* BN (boron nitride) [No. 216], under uniaxial strain of +1.5% in the [111] direction: GFN1-xTB (tight binding) energy relative to the unstrained cell 3.822 meV/atom, uniaxial stress, positive in tension 13.68 GPa
* Ga₃PAsSb [No. 44], (001)-plane biaxial strain: +0.5%: PET-OMat-S+D3(BJ) (machine-learned potential) energy relative to the unstrained cell 0.361 meV/atom, mean in-plane stress, positive in tension 0.465 GPa
* Hf₂ZrNbO₈ [No. 25], (001)-plane biaxial strain: -0.8%: DFT (PBEsol) energy relative to the unstrained cell 2.834 meV/atom, mean in-plane stress, positive in tension -4.911 GPa
* SnGeSi₂O₈ [No. 44], under uniaxial strain of +0.5% in the [010] direction: PET-MAD-S 1.6 (machine-learned potential) energy relative to the unstrained cell 0.313 meV/atom, uniaxial stress, positive in tension 2.160 GPa